* fcc Au symmetric tilt Σ5 (310)/[001] GB with O solute, one impurity atom per 0.54 nm²: RPBE (remark: the same calculation in r2SCAN missed its lab check; may depend strongly on the coverage) segregation energy from an interstitial site in bulk Au (negative if bound) (most stable site) -0.57 eV
* free-standing (001) slab of polar orthorhombic (Pca21) ZrO2 with 6 cation layers, c as the polar axis, per 1×2 cell of area 53 Å²: 2 Lu replacing Zr in the innermost layers, 1 O missing, negative surface decorated with 2 H⁺ and positive surface with as many OH⁻: r2SCAN+rVV10 (remark: not checked against measurements; the doped film is only metastable; sensitive to the arrangement of H; the k-mesh can miss a band edge; 4f levels left out) ionisation energy (polarization's positive face) 6.60 eV, ionisation energy (polarization's negative face) 7.06 eV, electron affinity (polarization's positive face) 2.59 eV, electron affinity (polarization's negative face) 3.05 eV, computed band gap (counting any surface states) 4.0 eV
* ZrO2/SiO2 on Si(001), Si dangling bond (backed by three Si) (charge 0; spin moment 1 μB; 0.6 Å into the Si from the Si/SiO2 interface at the channel's upper face; nearest its centre are Si at 0.0 Å, Si at 2.3 Å and Si at 2.4 Å) in a stack: PBEsol on HSE06 geometries (remark: atoms' shifts narrowly missed their lab check; one small model of the interface) initial-state Si 2p binding-energy shift caused by the defect (one atom 0.0 Å from the defect's centre) 0.19 eV, initial-state Si 2p binding-energy shift caused by the defect (one atom 2.3 Å from the defect's centre) 0.04 eV, initial-state Si 2p binding-energy shift caused by the defect (mean over 2 atoms 2.4 Å from the defect's centre) 0.04 eV, initial-state Si 2p binding-energy shift caused by the defect (one atom 3.4 Å from the defect's centre) 0.05 eV, initial-state O 1s binding-energy shift caused by the defect (one atom 3.5 Å from the defect's centre) 0.00 eV, initial-state Si 2p binding-energy shift caused by the defect (one atom 3.5 Å from the defect's centre) 0.03 eV
* single C atom inserted into amorphous W36Si14N50, in one cell, at the highest saddle of the easiest endless path, with nearby atoms N 1.96, W 1.97, W 2.09, W 2.13 Å away: DFT-r2SCAN (remark: a learned potential made the glass) imaginary vibrational frequency of C in the fixed host (lowest of three modes) 236 cm⁻¹, vibrational frequency of C in the fixed host (middle of three modes) 500 cm⁻¹, vibrational frequency of C in the fixed host (highest of three modes) 782 cm⁻¹
* gas-phase dissociative electron attachment e⁻ + TaO(OH)(OtBu)2 → Ta(OH)(OtBu)2⁻ + O: ωB97M-V//ωB97X-D3(BJ) (remark: not checked against measurements) thermochemical threshold energy at 0 K 8.18 eV
* reaction of WCl2I3 with HI to form WClI4 and HCl in the gas phase: CCSD(T)//ωB97X-D3(BJ) (remark: the same calculation in ωB97M-V missed its lab check on transition metals' reaction enthalpies; strong spin-orbit coupling is left out) reaction enthalpy at 298 K -5.6 kJ/mol
* titanium monoaluminide (TiAl) (space group P4/mmm), Cl randomly substituted for Al, 12% of Al sites, equivalent to 5.9 per 100 total lattice sites, no thermal vibrations, isotropic average: PBEsol + Kubo-Greenwood (remark: many defects may have changed form on relaxing) residual resistivity 70.3 μΩ cm, residual resistivity per defect concentration 12 μΩ cm per % of sites
* iridium (Ir) (space group Fm-3m), complex of substitutional Si_Ir with off-centre O_Ir, 2.97 Å pair in a 108-site cell, parent sites 2.72 Å apart, 1 host atom common to both first shells, O–Ir coordination number 3: DFT-r2SCAN change in the relaxation volume on pairing 0.4 Å³, largest displacement of a host atom 0.14 Å, Bader charge of Si 0.94 e, shortest Si-Ir distance 2.62 Å, displacement of Si off the lattice site 0.06 Å, Bader charge of O -0.80 e